Formula	Symmetry	System	Theory	Density of states within about 0.2 eV of the Fermi level [states/eV per atom]
NbS2	P-3m1	sheet, 3 layers	PBE+D2	0.558
KCs	P4/mmm	(101) slab, slab thickness = 11.7 Å	PBE	0.865